Task: estimate the PBEsol result for ordered Ca₂NCl₀.₅I₀.₅ (R-3m, rhombohedral).
Answer: lowest optical phonon at the zone centre (negative if imaginary) 63.98 cm⁻¹

Q: What does HSE06 give for the AlO₃Si (10-10) surface (P-31m, trigonal) (16.4 Å thick)?
A: The surface energy is 1.45 J/m².